formula, system, method, remark, result
uncoated MgO(100) substrate, "ordered monolayer of the amine C12H27N (R-NH2 → RNH2*, R = dodecyl)", BEEF-vdW on rev-vdW-DF2 geometries, this kind of calculation missed its lab check, "surface density that minimises the energy per adsorbed molecule (3.25, 3.79 and 4.55 compared) 3.25 molecules/nm²"
amorphous In-Ga oxide (In:Ga = 2:1), "In atom (bonded to 5 O; 3.59 Å from the defect) at an O vacancy (charge 0; the missing O was bonded to 2 In and 1 Ga; nearest metals In at 1.9 Å, In at 2.1 Å, Ga at 2.2 Å, In at 3.6 Å and In at 3.6 Å)", LAK on r²SCAN geometries, "such values missed their lab check, which had only other elements; a learned potential made the glass; it may ionize in a larger cell", ¹¹⁵In nuclear quadrupole coupling constant (C_Q) -262 MHz